DFT results

When ordered Mg0.4Zn0.6S0.2Se0.8 (space group Imm2, #44) is calculated with PBEsol, the vt (polycrystal) is 2.288 km s⁻¹ and the Debye temperature ΘD from the average sound velocity is 268.4 K.
We ran r2SCAN on Ru on the Fe site in Fe2PtNi (space group I4/mmm, #139) (1/16 substitution) and found that its average DOS within approximately ±0.4 eV of the Fermi level is 0.603 states/eV per atom, its spin polarization near the Fermi level is -46.05 % and its highest spin magnetic moment among all atomic sites is 3.182 μB.